Within r2SCAN, monoclinic Ag2HgSiSeS3 (Cm) is found to have a ρ of 5.56 g/cm^3, an energy relative to competing phases of 29 meV per atom and a cohesive energy per atom of 3.17 eV atom⁻¹.
Within r2SCAN, tetragonal KTiON (P4/nmm) is found to have a ρ of 3.28 g/cm^3, an energy relative to competing phases of -95 meV per atom and a cohesive energy per atom of 5.42 eV atom⁻¹.
cubic CsVN2 (Fd-3m) was studied in r2SCAN, where its ρ equals 4.89 g/cm^3, its energy relative to competing phases equals -198 meV per atom and its cohesive energy per atom equals 4.70 eV atom⁻¹.
As measured, IrGe1.5S1.5 (alloy, skutterudite-type) has a density of 8.12 g/cm³ (298 K, X-ray diffraction). Within r2SCAN, Ge3Ir2S3 (R-3) is found to have a ρ of 7.96 g/cm^3, an energy relative to competing phases of 96 meV per atom and a cohesive energy per atom of 4.84 eV atom⁻¹.
B5C2N5 (P-1) was studied in r2SCAN, where its ρ equals 2.17 g/cm^3, its energy relative to competing phases equals 61 meV per atom and its cohesive energy per atom equals 6.93 eV atom⁻¹.
Within r²SCANh, orthorhombic Ba6SrCuSn8O24 (Cmcm) is found to have a ρ of 6.92 g/cm^3 and an energy relative to competing phases of 39 meV per atom.
SrVSi2O6 (C2/c) was studied in r2SCAN, where its ρ equals 4.09 g/cm^3, its energy relative to competing phases equals 6 meV per atom and its cohesive energy per atom equals 6.26 eV atom⁻¹.
orthorhombic Ti2TaMo3Ru (Pnma) was studied in r2SCAN, where its ρ equals 10.11 g/cm^3, its energy relative to competing phases equals 47 meV per atom, its cohesive energy per atom equals 6.12 eV atom⁻¹ and its density of states at the Fermi level equals 0.65 per eV per atom.
Experiment gives SrMoO3 (Pm-3m) a density of 6.127 g/cm³ (cubic perovskite, theoretical density). cubic SrMoO3 was studied in r2SCAN, where its ρ equals 6.07 g/cm^3, its energy relative to competing phases equals -7 meV per atom, its cohesive energy per atom equals 5.83 eV atom⁻¹ and its density of states at the Fermi level equals 0.28 per eV per atom.
Within PBEsol, trigonal Hf7SnB12Sb (P3m1) is found to have a ρ of 10.76 g/cm^3, an energy relative to competing phases of 44 meV per atom and a density of states at the Fermi level of 0.21 per eV per atom.
rhombohedral BaBi2Ru8O24 (R-3) was studied in r²SCAN+rVV10, where its ρ equals 6.30 g/cm^3, its energy relative to competing phases equals 33 meV per atom and its cohesive energy per atom equals 4.96 eV atom⁻¹.
Within r2SCAN, monoclinic Zr12Ni13Si11 (Pm) is found to have a ρ of 6.75 g/cm^3, an energy relative to competing phases of 18 meV per atom, a cohesive energy per atom of 5.88 eV atom⁻¹ and a density of states at the Fermi level of 0.44 per eV per atom.
Within r2SCAN, Sc2TeS2 (R-3m) is found to have a ρ of 3.68 g/cm^3, an energy relative to competing phases of 105 meV per atom and a cohesive energy per atom of 5.09 eV atom⁻¹.
Within r²SCAN+rVV10, KAgIn2S4 (I-4) is found to have a ρ of 4.17 g/cm^3, an energy relative to competing phases of 70 meV per atom and a cohesive energy per atom of 3.49 eV atom⁻¹.
Within r2SCAN, orthorhombic Ir4B3 (Immm) is found to have a ρ of 16.24 g/cm^3, a cohesive energy per atom of 6.75 eV atom⁻¹ and a density of states at the Fermi level of 0.471 per eV per atom.
hexagonal KPd5 (P6/mmm) was studied in r2SCAN, where its ρ equals 8.52 g/cm^3, its cohesive energy per atom equals 3.51 eV atom⁻¹ and its density of states at the Fermi level equals 0.872 per eV per atom.
Within r2SCAN, orthorhombic ordered In0.5Al0.5P (Pmn21) is found to have a ρ of 3.68 g/cm^3, an energy relative to competing phases of 10 meV per atom and a cohesive energy per atom of 3.74 eV atom⁻¹.
Within revTPSS, rhombohedral LaIr3 (R-3m) is found to have a ρ of 16.37 g/cm^3 and a density of states at the Fermi level of 0.91 per eV per atom.
monoclinic Nd2SmTaN4 (C2/c) was studied in PBEsol, where its ρ equals 9.81 g/cm^3, its energy relative to competing phases equals 26 meV per atom and its density of states at the Fermi level equals 0.23 per eV per atom.
Within r2SCAN, rhombohedral CoCrO3 (R3c) is found to have a ρ of 5.83 g/cm^3, an energy relative to competing phases of 31 meV per atom and a cohesive energy per atom of 5.20 eV atom⁻¹.
Within r²SCAN+rVV10, hexagonal CsSc6Zr3Te12 (P-62m) is found to have a ρ of 5.23 g/cm^3, an energy relative to competing phases of 68 meV per atom, a cohesive energy per atom of 4.67 eV atom⁻¹ and a density of states at the Fermi level of 0.65 per eV per atom.
Within r²SCAN+rVV10, monoclinic B29C14N29 (Cm) is found to have a ρ of 2.32 g/cm^3, an energy relative to competing phases of 32 meV per atom and a cohesive energy per atom of 7.07 eV atom⁻¹.
Within r2SCAN, MgHf2N3 (P-3m1) is found to have a ρ of 10.36 g/cm^3, an energy relative to competing phases of 38 meV per atom, a cohesive energy per atom of 6.54 eV atom⁻¹ and a density of states at the Fermi level of 0.16 per eV per atom.
Within r2SCAN, tetragonal FeCoPd (P4mm) is found to have a ρ of 9.62 g/cm^3, an energy relative to competing phases of 40 meV per atom, a cohesive energy per atom of 4.63 eV atom⁻¹ and a density of states at the Fermi level of 0.47 per eV per atom.
orthorhombic Ta15CuB16 (Pmm2) (without spin polarization) was studied in r2SCAN, where its ρ equals 13.74 g/cm^3, its cohesive energy per atom equals 7.72 eV atom⁻¹ and its density of states at the Fermi level equals 0.273 per eV per atom.
Within r2SCAN, orthorhombic Li2Ba2CdTe2SeF2 (Imm2) is found to have a ρ of 5.02 g/cm^3, an energy relative to competing phases of 82 meV per atom and a cohesive energy per atom of 3.91 eV atom⁻¹.
monoclinic ordered Ba0.5Sr0.5O2 (C2/m) was studied in r2SCAN, where its ρ equals 5.10 g/cm^3 and its cohesive energy per atom equals 4.60 eV atom⁻¹.
orthorhombic NiCu8Sn3 (Cmcm) was studied in r2SCAN, where its ρ equals 9.22 g/cm^3, its energy relative to competing phases equals 50 meV per atom, its cohesive energy per atom equals 3.79 eV atom⁻¹ and its density of states at the Fermi level equals 0.33 per eV per atom.
Within r2SCAN, orthorhombic Th3GeSi4 (Amm2) is found to have a ρ of 8.25 g/cm^3, an energy relative to competing phases of 42 meV per atom, a cohesive energy per atom of 5.70 eV atom⁻¹ and a density of states at the Fermi level of 0.66 per eV per atom.
Na2ZnNiO4 (C2/c) was studied in r2SCAN, where its ρ equals 4.87 g/cm^3, its energy relative to competing phases equals -20 meV per atom and its cohesive energy per atom equals 3.92 eV atom⁻¹.
rhombohedral K4Hg2PoSe (R-3m) was studied in r²SCAN+rVV10, where its ρ equals 5.31 g/cm^3, its energy relative to competing phases equals 20 meV per atom and its cohesive energy per atom equals 2.16 eV atom⁻¹.
Within r²SCAN+rVV10, Zn3GaS4Cl (I-4) is found to have a ρ of 3.82 g/cm^3, an energy relative to competing phases of 18 meV per atom and a cohesive energy per atom of 3.39 eV atom⁻¹.